DFT results

DD-r2SCANH+SOC predicts that CaTiV2O8 (#119) (using the CaZrV2O8 cell parameters) has a theoretical direct band gap of 3.360 eV.
r²SCAN gives Sc2BN3 (#12) a ⟨d⟩ from the B site to its 6 NNs of 2.068 angstrom.
GGA-PBEsol gives CdInPS (#160) (uniaxial strain ε = -2.4% along [0001]) a mean atomic volume of 24.8 Å3/atom.
MACE-MPA-0 (machine-learned potential) predicts that ordered GaP0.75Sb0.25 (#215) has a mean atomic volume of 22.9 Å3/atom.
GGA-PBEsol gives CaCdZn2S4 (Amm2) (+1.5% uniaxial strain along [100], other dimensions held) a lowest optical-branch frequency at the BZ center (negative for an imaginary mode) of 48.19 cm⁻¹, a ⟨ε∞⟩ of 5.677 and an orientationally averaged refractive index in the long-wavelength limit of 2.383.
rVV10 predicts that TaNb2Te6H3 (#8) (remark: doubtful) has a hole conductivity effective mass (directional harmonic mean) of 0.444 m_e.
GGA-PBEsol gives Co7Al2 (P-3m1) a mean atomic volume of 10.9 Å3/atom.
GGA-PBEsol predicts that AlNbO4 (aluminum niobate) (#30) has a B0 of 200 GPa.